amorphous SiO₂ surface with an OH density of 4.1 nm⁻², reaction O-H* + HBpin → O-B(pin)* + H2 (HBpin = pinacolborane), lateral cell area 1.45 nm², under 10 Pa of gas by transition-state theory on r2SCAN+rVV10 (remark: not checked against measurements; one patch of a glass that a learned potential made; the slab has a lower form) => log10(A_des / s⁻¹) for the gaseous product at 250 °C 12.8, log10 of the first-order rate constant for desorption of the gaseous product in s⁻¹ at 250 °C 13.0